monoanion [MoCl4(H2O)2]⁻ in water solution, spin-3/2 octahedral complex / B3LYP-D4/C-PCM with no outer waters / shortest bond distance d(Mo–Cl): 2.431 Å / longest Mo–Cl bond length: 2.463 Å / Mo–OH₂ distance: 2.231 Å
aqueous [MoCl2(OH)3(H2O)]⁻, distorted octahedral, triplet / B3LYP-D4/C-PCM with no outer waters / shortest bond distance d(Mo–Cl): 2.454 Å / longest Mo–Cl bond length: 2.463 Å / shortest Mo–O(hydroxide) distance: 1.922 Å / longest Mo–O(hydroxide) bond length: 1.966 Å / Mo–OH₂ distance: 2.332 Å
MoO2Cl2(OH)²⁻ (aq), trigonal bipyramidal, doublet / B3LYP-D4/C-PCM with no outer waters / shortest bond distance d(Mo–Cl): 2.497 Å / longest Mo–Cl bond length: 2.519 Å / Mo–O_oxo distance: 1.754 Å / Mo–O distance to the hydroxido ligand: 1.993 Å
monoanion [MoCl6]⁻ in water solution, octahedral, one unpaired electron / B3LYP-D4/C-PCM with no outer waters / shortest bond distance d(Mo–Cl): 2.345 Å / longest Mo–Cl bond length: 2.366 Å